Simulation summary

## Sn_4 adsorbed on F-covered α-cristobalite SiO2(101) (4.9 F/nm²), lowest-energy structure found, unreacted with the surface
rev-vdW-DF2 results
remark: the same calculation in r2SCAN+rVV10 missed its lab check; the program warned about an electronic state; the flat form isn't level
per-atom atomisation energy of the adsorbed cluster into gas-phase atoms, leaving the clean slab: 2.39 eV

## adsorbed Nb cluster of size n = 2 on Si(111) whose top Si atoms each carry one H, putative ground state, reactive adsorption included
rev-vdW-DF2 results
remark: the same calculation in r2SCAN+rVV10 missed its lab check; it reacts with the surface, and a lower structure may well be missing; the program warned about an electronic state
per-atom atomisation energy of the adsorbed cluster into gas-phase atoms, leaving the clean slab: 4.86 eV